gas-phase ion-pair formation e⁻ + Mo(CO)(NH3) → Mo(NH3)⁻ (as loosely held pieces) + CO⁺ + e⁻
functional: B2GP-PLYP-D3(BJ)//ωB97X-D3(BJ)
remark: not checked against measurements
0 K thermochemical threshold energy: 14.86 eV

gas-phase dissociative electron attachment e⁻ + BMe2(Me-amd) → BMe(Me-amd)⁻ + CH3, Me-amd: N,N'-dimethylacetamidinato
functional: ωB97M-V//ωB97X-D3(BJ)
remark: not checked against measurements
0 K thermochemical threshold energy: 3.32 eV

gas-phase dissociative ionization e⁻ + NbCl4(NHtBu) → NbCl3(NHtBu) + Cl⁺ + 2 e⁻
functional: B2GP-PLYP-D3(BJ)//ωB97X-D3(BJ)
remark: not checked against measurements
0 K thermochemical threshold energy: 15.95 eV

gas-phase ion-pair formation e⁻ + GaMe(NMe2)2 → GaMe(NMe2)⁻ + NMe2⁺ (rearranged) + e⁻
functional: r2SCAN-D4//ωB97X-D3(BJ)
remark: not checked against measurements
0 K thermochemical threshold energy: 7.73 eV

gas-phase ion-pair formation e⁻ + La(tBu)Cl2 → La(tBu)Cl⁺ (rearranged) + Cl⁻ + e⁻
functional: CCSD(T)//ωB97X-D3(BJ)
remark: not checked against measurements
0 K thermochemical threshold energy: 6.90 eV

the gas-phase dissociative ionization e⁻ + Rh(NH2)(chd) → Rh(chd)⁺ + NH2 + 2 e⁻, chd: 1,3-cyclohexadiene
functional: CCSD(T)//ωB97X-D3(BJ)
remark: not checked against measurements; some of this molecule's thresholds have a large triples correction
0 K thermochemical threshold energy: 9.47 eV

the gas-phase dissociative electron attachment e⁻ + SbH(NEtMe)2 → Sb(NEtMe)2⁻ + H
functional: r2SCAN-D4//ωB97X-D3(BJ)
remark: not checked against measurements
0 K thermochemical threshold energy: 1.59 eV

the gas-phase dissociative ionization e⁻ + IrF(CO)3 → Ir(CO)3⁺ + F + 2 e⁻
functional: CCSD(T)//ωB97X-D3(BJ)
remark: not checked against measurements
0 K thermochemical threshold energy: 12.33 eV

electron-induced loss of a singly charged chlorine cation from gas-phase NbCl5(OH2) leaving neutral NbCl4(OH2) and 2 free electrons
functional: CCSD(T)//ωB97X-D3(BJ)
remark: not checked against measurements
0 K thermochemical threshold energy: 15.78 eV

gas-phase dissociative ionization e⁻ + Co(CO)(NO)(thf) → Co(NO)(thf) + CO⁺ + 2 e⁻, thf: tetrahydrofuran
functional: r2SCAN-D4//ωB97X-D3(BJ)
remark: not checked against measurements
0 K thermochemical threshold energy: 15.89 eV

gas-phase ion-pair formation e⁻ + Y(NH2)(OiPr)2 → Y(OiPr)2⁺ + NH2⁻ + e⁻
functional: B2GP-PLYP-D3(BJ)//ωB97X-D3(BJ)
remark: not checked against measurements
0 K thermochemical threshold energy: 8.66 eV

gas-phase dissociative electron attachment e⁻ + TeCl(NHtBu) → Te(NHtBu) + Cl⁻
functional: r2SCAN-D4//ωB97X-D3(BJ)
remark: not checked against measurements
0 K thermochemical threshold energy: -0.80 eV

process e⁻ + Pd(NH2)(C5H7O2)(g) → Pd(NH2)⁺(g) + C5H7O2(g) + 2 e⁻, acac: acetylacetonato
functional: B2GP-PLYP-D3(BJ)//ωB97X-D3(BJ)
remark: not checked against measurements
0 K thermochemical threshold energy: 10.90 eV

gas-phase ion-pair formation e⁻ + La(NEtMe)2(OH) → La(NEtMe)(OH)⁺ + NEtMe⁻ + e⁻
functional: PBE0-D3(BJ)//ωB97X-D3(BJ)
remark: not checked against measurements
0 K thermochemical threshold energy: 7.39 eV

gas-phase dissociative ionization e⁻ + CoCp(vtms) → Co(vtms)⁺ (rearranged) + Cp + 2 e⁻, vtms: vinyltrimethylsilane
functional: ωB97M-V//ωB97X-D3(BJ)
remark: not checked against measurements
0 K thermochemical threshold energy: 9.46 eV

gas-phase dissociative ionization e⁻ + NEtMe2 → NMe2⁺ (rearranged) + C2H5 + 2 e⁻, parent molecule: ethyldimethylamine
functional: CCSD(T)//ωB97X-D3(BJ)
0 K thermochemical threshold energy: 9.04 eV

the gas-phase dissociative electron attachment e⁻ + TiCl3(hfac) → TiCl2(hfac)⁻ + Cl, hfac: hexafluoroacetylacetonato
functional: r2SCAN-D4//ωB97X-D3(BJ)
remark: not checked against measurements
0 K thermochemical threshold energy: 0.16 eV

gas-phase dissociative electron attachment e⁻ + YCl2(NHtBu) → YCl(NHtBu) + Cl⁻
functional: ωB97M-V//ωB97X-D3(BJ)
remark: not checked against measurements
0 K thermochemical threshold energy: 1.87 eV

the gas-phase ion-pair formation e⁻ + Zr(OMe)4(PH3) → Zr(OMe)4⁻ + PH3⁺ + e⁻
functional: r2SCAN-D4//ωB97X-D3(BJ)
remark: not checked against measurements
0 K thermochemical threshold energy: 10.14 eV

gas-phase ion-pair formation e⁻ + Co(NH2)(cod) → Co(cod)⁺ + NH2⁻ + e⁻, cod: 1,5-cyclooctadiene
functional: ωB97M-V//ωB97X-D3(BJ)
remark: not checked against measurements
0 K thermochemical threshold energy: 7.79 eV

gas-phase dissociative ionization e⁻ + Mg(EtCp)(NH2) → Mg(NH2) + EtCp⁺ + 2 e⁻
functional: ωB97M-V//ωB97X-D3(BJ)
remark: not checked against measurements; a ground state's spin is unsure
0 K thermochemical threshold energy: 11.48 eV

gas-phase dissociative ionization e⁻ + BMe2(OSiMe3) → BMe2⁺ + OSiMe3 + 2 e⁻
functional: CCSD(T)//ωB97X-D3(BJ)
remark: not checked against measurements
0 K thermochemical threshold energy: 12.57 eV

gas-phase dissociative ionization e⁻ + CoFCl(tmeda) → CoF(tmeda)⁺ + Cl + 2 e⁻, tmeda: tetramethylethylenediamine
functional: ωB97M-V//ωB97X-D3(BJ)
remark: not checked against measurements
0 K thermochemical threshold energy: 9.84 eV

gas-phase ion-pair formation e⁻ + SnMe3(NSi2H6) → SnMe3⁺ + NSi2H6⁻ + e⁻
functional: CCSD(T)//ωB97X-D3(BJ)
remark: not checked against measurements
0 K thermochemical threshold energy: 7.23 eV

gas-phase dissociative electron attachment e⁻ + YH(tBu)2 → Y(tBu)2⁻ (rearranged) + H
functional: PBE0-D3(BJ)//ωB97X-D3(BJ)
remark: not checked against measurements
0 K thermochemical threshold energy: 2.20 eV

gas-phase dissociative ionization e⁻ + Ti(NMe2)3(SMe) → Ti(NMe2)2(SMe) + NMe2⁺ (rearranged) + 2 e⁻
functional: PBE0-D3(BJ)//ωB97X-D3(BJ)
remark: not checked against measurements
0 K thermochemical threshold energy: 9.17 eV

the gas-phase dissociative electron attachment e⁻ + HfCl4(NCMe) → HfCl3(NCMe)⁻ + Cl, NCMe: acetonitrile
functional: r2SCAN-D4//ωB97X-D3(BJ)
remark: not checked against measurements
0 K thermochemical threshold energy: 1.90 eV

gas-phase dissociative ionization e⁻ + Hf(iPr)Cl3 → Hf(iPr)Cl2⁺ (rearranged) + Cl + 2 e⁻
functional: CCSD(T)//ωB97X-D3(BJ)
remark: not checked against measurements
0 K thermochemical threshold energy: 12.03 eV

gas-phase dissociative electron attachment e⁻ + Ni(OH)(hfac) → Ni(hfac)⁻ + OH, hfac: hexafluoroacetylacetonato
functional: B2GP-PLYP-D3(BJ)//ωB97X-D3(BJ)
remark: not checked against measurements; the double hybrid and the other functionals disagree; a ground state's spin is unsure; spin-contaminated; an electronic state is unsure
0 K thermochemical threshold energy: 2.58 eV

gas-phase dissociative ionization e⁻ + MgCp(vinyl) → Mg(vinyl) + Cp⁺ + 2 e⁻
functional: B2GP-PLYP-D3(BJ)//ωB97X-D3(BJ)
remark: not checked against measurements
0 K thermochemical threshold energy: 11.83 eV

gas-phase ion-pair formation e⁻ + Ta(NtBu)(NMe2) → Ta(NtBu)⁻ + NMe2⁺ (rearranged) + e⁻
functional: B2GP-PLYP-D3(BJ)//ωB97X-D3(BJ)
remark: not checked against measurements; spin-contaminated
0 K thermochemical threshold energy: 9.36 eV

gas-phase dissociative ionization e⁻ + MnCp(CO)2(N2) → Mn(CO)2(N2)⁺ + Cp + 2 e⁻
functional: B2GP-PLYP-D3(BJ)//ωB97X-D3(BJ)
remark: this method's mean absolute error is over its lab check's limit
0 K thermochemical threshold energy: 11.75 eV